Simulation summary

Zr12O23 in P1, (20-1) surface by r2SCAN -> surface formation energy 1.16 J/m2
AlFe₃Ti₃Sb₃(112) slab in Imm2, #44, spin polarisation off by r2SCAN (remark: may be polar) -> surface formation energy 1.57 J/m2
Li3OCl in Pm-3m by HSE06 -> theoretical energy gap 6.43 eV
Al₂RhLi(0001) slab in R-3m, #166 by r2SCAN -> surface formation energy 0.89 J/m2